Compound	Symmetry	System	Method	Remark	Result
tetragonal rutile tin dioxide	-	Ga_Sn-H_i pair, charge +1, spin 1/2, about C1 symmetry, nucleus: Sn with 6 O at 2.06 to 2.08 Å, 4.67 Å from the atom with the most spin	r2SCAN on HSE06 geometries	the isotropic part lacks core polarization	isotropic ¹¹⁹Sn hyperfine coupling a 22.3 MHz; axial ¹¹⁹Sn hyperfine coupling b (A∥ = a + 2b) 0.48 MHz
the aqueous cleavage of the Si-O bond of Si(OH)F2-OSiH3 (a cluster model of SiO2) by acid hydrolysis with H3O⁺	-	6 further explicit waters, etchant at 1 mol/L, associative path	ωB97M-V/C-PCM//B3LYP-D4	this method missed its lab check; the change with temperature is unreliable; probably too high, as the hydronium must stay beside the bond	log10 of the Eyring rate per bond in s⁻¹ (80 °C, 1 mol/L of etchant) -0.9; log10 of the Eyring rate per bond in s⁻¹ (160 °C, 1 mol/L of etchant) -0.5
pristine Mo(110) slab	-	band of the antisymmetric C-H stretch of CH3 bonded to Al (2 modes per cell) at the reacting site after the step AlMe3 → AlMe2* + Me*, 1.1 nm² cell	PBEsol	such values missed their lab check in r2SCAN+rVV10; the product may have lower forms	harmonic wavenumber (intensity-weighted mean) 3041 cm-1
O vacancy with added H near the Al2O3/Al0.25Ga0.75N(0001) interface	-	0.8 Å into the amorphous Al2O3 from interface 1, the Ga face, (0001), of Al0.25Ga0.75N against Al2O3	TASK	one site in one model; one charge is only metastable; the passivant doesn't stay bonded at the defect; the same calculation in HSE06 missed its lab check	transition level above valence band of Al0.25Ga0.75N (+2/+1) -0.41 eV
gaseous MnCp(CO)2(CNMe)	-	name: dicarbonyl(cyclopentadienyl)(methyl isocyanide)manganese	G0W0@ωB97X-D3(BJ)//ωB97X-D3(BJ)	not checked against measurements	binding energy of occupied level 1 (counted from the highest, with levels of like energy grouped) 6.9 eV; binding energy of occupied level 2 (counted from the highest, with levels of like energy grouped) 7.1 eV; binding energy of occupied level 3 (counted from the highest, with levels of like energy grouped) 7.4 eV; binding energy of occupied level 4 (counted from the highest, with levels of like energy grouped) 9.2 eV; binding energy of occupied level 5 (counted from the highest, with levels of like energy grouped) 12.4 eV; binding energy of occupied level 6 (counted from the highest, with levels of like energy grouped) 12.6 eV
zinc-blende CdTe	F-43m	Sn on Cd's site	DD-RSH-CAM	-	emission width at 300 K (electron capture at charge +2) 0.33 eV
4H-silicon carbide	-	Ga_Si-Mg_Si pair, 4H polytype, charge -1, Cs symmetry	PBEsol at r2SCAN's lattice	the ground state's spin is unsure	mean distance from Mg to 4 C neighbours (for the defect's Mg) 2.095 Å
gas-phase H2S activation by RhCl(CO) through oxidative addition to yield RhH(SH)Cl(CO)	-	-	PBE0-D3(BJ)//ωB97X-D3(BJ)	the same calculation in ωB97M-V missed its lab check on transition metals' reaction enthalpies	reaction enthalpy at 298 K -105.2 kJ/mol
SiO2 layer on Si0.75Ge0.25(110) strained to match silicon in-plane	-	Si dangling bond (backed by three Si, a centre of the Pb family) near the interface, 0.9 Å into the Si0.75Ge0.25 from interface 1, total charge +1, reaction: Si-H → bare Si + H in a nearby bond	HSE06 + transition-state theory with a kT/h prefactor	one path at one site in one model; this method missed its lab check	log10 of the zero-point-corrected reverse rate per second (at 125 °C) 4.5; log10 of the zero-point-corrected reverse rate per second (at 400 °C) 8.2
amorphous oxide with a metal composition of In:Ga:Zn = 1:1:2	-	O atom (neighbours Zn at 1.92 Å (which has 4 O), Zn at 2.01 Å (3 O), Zn at 2.07 Å (4 O), Zn at 2.13 Å (4 O); 2.49 Å from the defect) at an O vacancy (charge 0; the missing O was bonded to 1 In and 3 Zn; nearest metals In at 1.6 Å, Zn at 1.8 Å, Zn at 2.3 Å, Zn at 2.4 Å and Ga at 3.6 Å)	LAK with a full core hole on r2SCAN geometries	such values missed their lab check; a learned potential made the glass	shift of the onset of the O K-edge absorption (relative to the same atom without the defect) -0.01 eV; shift of the centroid of the O K-edge absorption (relative to the same atom without the defect) -0.34 eV
monoclinic hafnia	P21/c	Ti_Hf-O_i pair, charge +1, C1 symmetry, atom: the defect's O, with 1 O and 3 Hf as neighbours	r2SCAN	-	single-atom (Einstein) wavenumber (stiffest axis, with all other atoms held) 676 cm-1; single-atom (Einstein) wavenumber (middle axis, with all other atoms held) 508 cm-1; single-atom (Einstein) wavenumber (softest axis, with all other atoms held) 296 cm-1
bare Ru(0001)	-	band of the C-H stretch of CH3 bonded to N (the 6th highest in wavenumber of 7 such; 4 modes per cell) at the reacting site after the step Ta(NMe2)5 → Ta(NMe2)4* + NMe2*, 1.0 nm² cell	rev-vdW-DF2	such values missed their lab check in r2SCAN+rVV10; the product may have lower forms	harmonic wavenumber (intensity-weighted mean) 2719 cm-1
amorphous oxide with a metal composition of In:Ga:Zn = 2:1:3	-	O atom (bonded to 1 Ga and 2 Zn; 3.47 Å from the defect) at interstitial H (charge -1; as H on metal; nearest metals In at 1.9 Å, In at 2.0 Å, In at 3.0 Å, Zn at 3.5 Å and Zn at 3.6 Å)	r2SCAN	not checked against measurements; a learned potential made the glass; usually not the lowest form at this charge; includes a lasting rearrangement of the glass; without the cell's charged background, about 0.2 eV higher per unit of positive charge; with the core hole its sign may differ	initial-state O 1s binding-energy shift (relative to its element's mean in the defect-free film) 0.35 eV; initial-state O 1s binding-energy shift (relative to the same atom without the defect) -0.03 eV
Sc atom dissolved interstitially in amorphous Si2N2O	-	charge +3, Fermi level at mid-gap, mean over cells' lowest sites	r2SCAN	not checked against measurements; a learned potential made the glass; the guest binds to a flaw of the glass in some cells	solution energy (against bulk Sc) 0.66 eV; solution energy (against a free Sc atom) -3.35 eV
zinc oxide	-	Ag_Zn-V_O pair, net spin 1 μB at charge +2 and 0 μB at charge +1	HSE06	-	mass-weighted displacement ΔQ between the charge states (+2/+1) 7.36 amu^½ Å; largest displacement of an atom between the charge states (+2/+1) 0.64 Å
low-density amorphous InGaZnO4 (5.24 g/cm³)	-	Ga atom (with a share of the trapped electrons; neighbours O at 1.90, 1.91 and 1.96 Å; nearest metal Zn at 2.47 Å; 1.47 Å from the defect) at an O vacancy holding one H (charge -1; as H on metal; the missing O was bonded to 1 In, 1 Ga and 1 Zn; nearest metals Ga at 1.5 Å, Zn at 1.7 Å, In at 2.3 Å, Zn at 3.0 Å and Zn at 3.3 Å)	HSE06 ΔSCF on r2SCAN geometries	not checked against measurements; a learned potential made the glass; it may ionize in a larger cell; metals trap two of the electrons, and in HSE06 such forms are almost never as stable as charge +1; without the cell's charged background, about 0.2 eV higher per unit of positive charge	core-level Ga 2p binding-energy shift (relative to its element's mean in the defect-free film) -0.76 eV